Relaxed structures from a DFT study of interstitial O near the interface of amorphous HfO2 on amorphous In2O3

They can include metastable forms and reference structures, such as a clean host or a free molecule. Learned potentials proposed many of the starting structures, and made any amorphous part.

A periodic cell (Hf80In104O317, charge -2), relaxed in HSE06:
501
Lattice="11 11 0 -11 11 0 0 0 26.2338" pbc="T T T"
O -0.124 9.517 0.019
O -0.157 20.48 -0.001
O -3.351 3.905 0.166
Hf -5.134 5.3 0.336
O -1.47 7.226 0.321
Hf -3.299 8.13 0.252
Hf 7.762 8.06 0.269
O -5.234 9.423 0.343
O 5.762 9.401 0.359
O 0.05 15.568 0.419
Hf -5.416 16.492 0.365
O -1.428 18.116 0.359
O -0.123 4.531 0.457
In 1.738 5.621 0.547
O 3.865 6.405 0.546
In 1.954 16.612 0.466
O 4.063 17.31 0.468
O -9.989 11.822 0.596
O 1.028 11.873 0.57
In -1.192 11.229 0.651
In 9.758 11.207 0.685
O -3.295 11.864 0.77
O 7.692 11.982 0.78
O 2.658 3.645 0.978
O 2.72 14.617 1.01
O -8.262 9.702 1.092
O 2.641 9.703 1.112
In -6.904 8.172 1.264
In 4.131 8.314 1.281
In 0.704 2.86 1.394
In -5.31 11.307 1.428
In 5.733 11.346 1.398
In 0.754 13.905 1.429
O -4.307 7.011 1.62
O 6.622 6.996 1.622
O 3.771 12.249 1.621
O -7.24 12.281 1.623
O -2.349 9.405 1.689
O 8.624 9.392 1.651
In -0.14 19.233 1.838
In -0.272 8.337 1.878
O -1.103 12.961 1.925
O -1.13 1.955 1.975
O 1.471 7.183 2.046
In 7.879 13.858 2.043
O 1.712 18.187 1.997
In -3.079 13.807 2.059
O -5.412 15.57 2.133
O 5.548 15.579 2.184
In -8.913 11.147 2.449
In 2.095 11.175 2.459
O -4.905 12.983 2.662
O 6.077 13.001 2.7
In -6.793 14.062 2.697
In 4.176 14.05 2.711
O 0.95 4.711 2.889
O 1.012 15.736 2.939
O 0.297 21.021 3.027
O 0.198 10.168 3.095
O -2.725 15.621 3.124
O -2.812 4.673 3.215
O 1.313 1.932 3.305
O -6.663 7.482 3.334
O 4.198 7.614 3.29
In 7.496 9.254 3.341
O -5.36 10.218 3.322
O 5.649 10.222 3.286
O 1.341 12.953 3.31
In -3.491 9.258 3.351
In -4.417 16.897 3.441
In -4.719 6.065 3.458
In -0.878 5.364 3.559
In -0.833 16.298 3.634
In 2.384 6.459 3.73
O -0.983 7.453 3.713
O -0.876 18.392 3.688
In 2.384 17.386 3.765
In -0.717 12.418 3.947
In -0.747 1.544 4.019
O 3.49 4.54 4.125
O -2.753 12.955 4.117
O 8.227 13.022 4.137
O 3.468 15.521 4.195
O 7.251 7.579 4.415
O -3.863 7.642 4.47
O -8.295 10.549 4.518
O 2.661 10.58 4.522
In 1.605 3.604 4.607
In -4.669 11.965 4.6
In 6.324 11.972 4.602
O 4.304 13.046 4.675
O -6.669 13.053 4.661
In 1.557 14.595 4.687
In -6.736 9.046 4.8
In 4.239 9.096 4.789
O -0.581 14.395 4.795
O -0.566 3.496 4.9
In 0.787 9.585 5.047
O -3.109 10.431 5.001
O 7.92 10.458 4.953
In 0.823 20.55 4.999
O 2.244 8.053 5.23
O 2.285 18.995 5.217
In -2.91 3.785 5.269
O -4.703 5.127 5.409
O -4.605 16.05 5.408
O 1.318 5.596 5.515
In -2.705 14.589 5.475
In -2.093 7.549 5.591
O 1.241 16.574 5.591
In -2.004 18.515 5.591
O -0.264 0.447 5.679
O -1.796 5.54 5.691
O -0.295 11.453 5.722
O -1.765 16.488 5.686
In -6.217 14.761 5.81
In 4.749 14.75 5.836
O 5.112 10.744 6.134
In -7.8 11.896 6.133
In 3.212 11.884 6.139
O -5.893 10.776 6.2
O -4.321 13.436 6.212
O 6.651 13.509 6.206
O 1.816 2.546 6.387
O 1.82 13.536 6.45
O -0.601 19.866 6.418
O -0.666 8.872 6.462
O -6.361 7.992 6.622
O 4.655 7.974 6.576
In -2.01 10.543 6.702
In 9.034 10.522 6.657
In -0.204 4.803 6.819
In 2.629 6.734 6.895
In -0.259 15.933 7.05
In 2.568 17.714 6.964
In 6.028 6.383 7.132
O 7.632 7.899 7.145
O 4.163 5.267 7.183
In -5.037 6.384 7.188
O -3.413 7.87 7.183
O 4.139 16.249 7.236
O -1.359 14.091 7.437
O -6.799 13.407 7.465
O 4.207 13.361 7.477
In 0.365 1.565 7.557
O -9.074 10.921 7.63
O 1.875 10.895 7.603
In 0.321 12.599 7.551
O -1.133 3.12 7.692
In 5.769 9.367 7.838
In -5.311 9.404 7.874
In -5.007 12.401 7.854
In 6.04 12.43 7.868
O 7.437 10.819 8.031
O 1.524 4.996 8.093
O -3.597 10.781 8.107
O 1.561 16.005 8.151
O 1.523 7.682 8.361
O -0.883 11.11 8.424
O 10.17 11.053 8.383
O -0.902 17.431 8.355
O -1.189 5.986 8.471
O 1.689 18.677 8.549
In 2.959 3.641 8.572
O -3.828 5.184 8.633
In 0.417 9.392 8.557
In 2.956 14.604 8.561
O -3.692 16.177 8.552
In 0.412 20.267 8.606
O 4.722 10.927 8.928
O -6.289 11.015 9.015
In -2.822 7.215 9.084
O 5.959 7.659 9.059
O -5.067 7.75 9.124
In -2.708 18.187 9.055
In -2.275 14.455 9.349
O 1.527 2.164 9.369
In -1.978 3.985 9.396
O 1.547 13.124 9.379
In 0.622 6.165 9.523
In 2.719 11.322 9.569
In -8.31 11.359 9.626
O -4.395 13.428 9.567
O -1.394 8.822 9.675
O 6.498 13.294 9.682
In 0.709 17.036 9.744
O -1.411 19.866 9.685
O -0.492 15.27 9.939
In 8.673 10.828 9.982
O 4.096 4.346 10.093
In -2.403 10.783 10.064
In -4.91 15.536 10.13
O 4.031 15.175 10.189
In 6.043 15.334 10.184
O 1.466 9.893 10.37
O -9.58 9.956 10.427
O -0.284 4.522 10.508
O -1.599 1.847 10.61
O -1.716 12.75 10.62
O 6.742 9.941 10.718
In 5.641 11.695 10.816
O -4.383 10.086 10.869
In -5.451 11.945 10.85
In 0.394 2.65 11.143
In 5.739 7.991 11.138
In 0.445 13.905 11.135
O -3.085 4.248 11.244
O -3.076 7.322 11.176
In -5.343 7.971 11.186
O -3.044 18.271 11.152
O 3.62 7.397 11.263
O 3.684 11.944 11.321
O -7.416 12.247 11.331
O -3.134 15.255 11.26
O 3.577 18.42 11.293
O 0.598 7.056 11.366
O 0.459 18.174 11.438
O 1.658 15.808 11.527
O -5.242 5.835 11.691
O 5.801 5.906 11.72
In -1.242 8.215 11.75
In -1.313 19.264 11.797
O 1.989 4.211 11.896
In 2.04 8.566 11.861
In 3.659 16.402 11.946
In 1.99 19.592 11.889
In 3.753 5.396 11.972
O 9.028 10.272 12.059
O -2.06 10.167 12.177
In 8.314 13.534 12.389
In -2.661 13.592 12.407
O 6.767 12.128 12.465
O -4.289 12.293 12.478
In 0.281 5.305 12.666
In -3.312 5.828 12.685
In -3.29 16.831 12.739
O 0.945 1.436 12.814
O 1.168 12.787 12.773
O -0.766 14.682 12.832
O -0.736 3.541 12.954
In 3.214 13.078 12.97
In -8.024 13.428 13.042
In 0.233 16.522 13.003
In -3.994 10.34 13.122
O -6.415 14.704 13.13
O 4.404 14.699 13.103
O -5.192 8.67 13.188
O 5.824 8.717 13.155
O 0.208 8.954 13.203
O -1.415 6.667 13.263
In 7.218 10.251 13.276
O 0.181 20.036 13.293
In 10.429 10.943 13.425
O -1.493 17.787 13.394
O -7.902 9.125 13.549
O 3.094 9.026 13.577
In -0.872 10.66 13.814
O 9.201 12.505 14.039
O -1.689 12.568 13.992
O 7.176 14.467 14.085
O -3.712 14.558 14.137
O 4.043 6.066 14.175
O 4.019 17.106 14.175
O 1.444 15.14 14.313
O 1.657 3.739 14.436
O 0.942 6.29 14.435
O -4.161 6 14.536
O 3.673 11.919 14.594
O -7.329 12.088 14.563
Hf 0.179 13.627 14.551
O -4.237 17.057 14.579
Hf 0.1 2.59 14.679
Hf 4.54 8.081 14.716
O 8.77 9.348 14.716
O 0.827 17.595 14.719
Hf -6.514 8.131 14.754
In 2.215 10.365 14.848
In -8.741 10.539 14.783
Hf -5.538 15.35 14.798
Hf 5.403 15.352 14.765
Hf -0.439 7.693 14.937
O -2.001 9.193 14.927
O -4.02 11.307 15.104
O 0.523 11.494 15.1
Hf -0.528 19.077 15.136
O 0.472 0.538 15.221
O 6.874 11.343 15.166
Hf 2.483 5.452 15.506
Hf 2.422 16.549 15.521
O -1.366 3.602 15.649
Hf 7.902 13.224 15.586
Hf -3.028 13.259 15.575
O -1.291 14.64 15.627
O 1.082 8.728 15.739
O 1.184 19.96 15.726
O 6.181 8.446 15.831
O -4.858 8.367 15.855
O 3.577 14.896 15.893
O 3.672 3.887 15.986
O -7.141 9.816 16.046
O 3.836 9.723 16.088
O -1.634 6.468 16.19
Hf 4.922 11.616 16.201
Hf -6.079 11.672 16.172
O -5.061 13.613 16.208
O 5.863 13.625 16.174
O 3.318 7.194 16.296
O -1.744 17.573 16.265
O 3.308 18.258 16.325
Hf -3.759 6.857 16.383
Hf 8.067 10.11 16.539
O 0.929 13.408 16.534
Hf -3.819 17.879 16.455
O -5.273 5.416 16.619
Hf -2.817 10.15 16.608
O -1.836 11.942 16.563
O 9.086 11.878 16.644
O 0.807 2.437 16.727
O -5.271 16.408 16.708
O -0.94 20.492 16.986
Hf -1.593 15.757 17.244
Hf -1.603 4.693 17.298
O 1.713 5.067 17.34
O -0.815 9.822 17.293
O -3.017 3.244 17.45
Hf 2.303 8.545 17.397
O -4.752 10.723 17.434
O -2.973 14.286 17.435
O 1.724 16.098 17.357
Hf 2.237 19.597 17.372
Hf 0.019 0.743 17.486
O 6.246 10.726 17.5
Hf 0.094 11.726 17.463
O -7.361 12.188 17.597
O 3.656 12.207 17.591
Hf 2.545 14.119 17.594
Hf 2.548 3.125 17.665
O -2.994 8.381 17.7
O 7.852 8.411 17.778
O 1.667 10.454 17.82
Hf 6.195 15.043 17.933
O -9.486 10.446 17.956
Hf -4.764 15.022 17.993
O -3.285 5.657 18.147
O 0.664 18.527 18.131
O 0.672 7.512 18.15
O -3.344 16.65 18.24
O 4.361 14.439 18.5
O -6.597 14.428 18.565
O -0.397 4.448 18.81
O -0.42 15.482 18.778
Hf -0.991 8.625 18.9
O 8.457 10.414 18.931
O -2.649 10.458 18.889
O 1.472 12.673 18.946
Hf -1.109 19.665 18.859
O 1.505 1.688 19.025
O -0.936 1.567 19.147
Hf -4.5 9.741 19.142
O -0.935 12.552 19.078
O -7.79 9.024 19.179
O 3.234 9.068 19.206
Hf 6.54 9.787 19.229
Hf 1.158 16.835 19.344
Hf 1.193 5.834 19.362
O -5.142 7.887 19.386
Hf -8.096 11.173 19.404
Hf 2.949 11.208 19.377
O 5.867 7.939 19.474
O 2.13 3.921 19.634
O 3.116 6.326 19.554
O 2.034 14.917 19.573
O 3.187 17.148 19.652
O 5.957 15.786 19.796
O -1.939 7.18 19.94
O -6.049 10.788 19.916
O 4.968 10.915 19.861
O -1.935 18.194 19.917
Hf 0.214 13.933 20.14
O -4.856 15.461 20.06
Hf 0.229 2.935 20.184
Hf -3.844 6.414 20.182
Hf -3.849 17.409 20.222
O -0.5 9.932 20.315
O -0.487 20.897 20.295
Hf 3.998 15.084 20.382
Hf -6.973 7.664 20.504
Hf 4.028 7.677 20.54
Hf -2.087 11.608 20.469
O 7.212 13.007 20.509
Hf -6.881 14.659 20.534
O 0.477 7.455 20.629
Hf 8.837 11.693 20.55
O -3.805 12.804 20.634
O 0.515 18.4 20.648
O -7.334 12.71 20.835
O 3.571 12.85 20.811
O -3.873 10.244 21.113
O 0.26 4.913 21.191
O 7.151 10.406 21.173
O -9.047 10.735 21.224
O 1.987 10.72 21.232
O 0.24 15.897 21.188
O -2.577 16.124 21.275
O -2.674 5.144 21.351
Hf 5.49 12.203 21.421
O -1.437 13.48 21.376
O -1.418 2.502 21.494
O -5.528 6.638 21.487
O 5.466 6.59 21.483
Hf -5.363 11.78 21.586
Hf 0.835 20.085 21.727
Hf 0.862 9.087 21.776
O 5.242 14.35 21.823
Hf -1.114 17.521 21.843
Hf -1.124 6.525 21.859
Hf -3.54 14.494 21.866
O 1.126 2.459 22.001
O 3.232 4.709 21.981
O -3.21 7.605 22.048
O 1.051 13.458 21.997
O 3.049 15.841 22.013
O -3.194 18.542 22.01
O 2.789 19.093 22.012
O 2.793 8.085 22.069
Hf 7.474 14.449 22.139
O -5.607 13.858 22.157
O -1.702 11.108 22.408
O 9.28 11.159 22.483
O -0.985 19.495 22.645
O -0.983 8.502 22.665
O -6.734 10.913 22.762
O 4.438 11.128 22.761
Hf -8.486 12.066 22.82
Hf 2.518 12.095 22.778
Hf -2.962 9.542 22.92
Hf 1.367 4.471 23.001
Hf 8.031 9.551 22.955
Hf 1.293 15.433 23.021
O 0.735 6.479 23.14
O 6.603 12.813 23.087
O -4.537 15.791 23.204
O 0.674 17.466 23.192
Hf -0.762 12.753 23.303
Hf -0.677 1.802 23.388
O -4.531 4.798 23.388
Hf -4.585 6.831 23.368
Hf 6.444 6.826 23.377
O 6.015 8.813 23.449
O -4.234 11.333 23.562
O -2.792 13.768 23.551
Hf -6.538 15.393 23.635
Hf 4.405 15.428 23.573
O -4.861 8.856 23.662
O -10.13 11.554 23.843
O 0.84 11.577 23.803
O -7.928 13.794 23.815
O 3.005 13.839 23.777
O 4.483 17.474 23.843
O 1.141 20.007 23.822
O -2.462 3.131 23.858
O -1.66 6.224 23.938
O 1.152 9.016 23.862
O -1.695 17.16 23.92
O 4.534 6.432 23.957
Hf 2.61 7.302 24.038
Hf 2.594 18.305 23.974
O 0.022 3.586 24.126
O -0.226 14.583 24.055
O 7.142 10.754 24.37
O 2.522 5.21 24.515
Hf 5.068 10.279 24.55
O 2.469 16.216 24.53
Hf -5.992 10.292 24.582
Hf -0.541 7.851 24.72
Hf -0.512 18.783 24.68
O 8.572 8.685 24.753
O -2.42 9 24.813
O 3.152 11.441 24.829
O -7.511 8.905 24.935
O -7.851 11.434 24.897
O 3.504 8.91 24.989
O -1.646 12.094 25.043
Hf 7.413 12.659 24.978
O 9.438 12.189 25.112
Hf -3.568 12.745 25.127
In -1.626 4.585 25.259
O -4.137 6.647 25.369
In -1.549 15.654 25.354
O -4.156 17.561 25.396
Hf -9.272 10.12 25.523
Hf 1.744 10.179 25.518
O -5.99 14.871 25.53
O 4.933 14.892 25.474
O 1.235 7.274 25.606
O -5.516 12.1 25.637
O 5.447 12.135 25.629
O 1.295 18.334 25.623
In -7.436 13.247 25.885
In 3.592 13.239 25.862
O -3.121 14.565 26.23
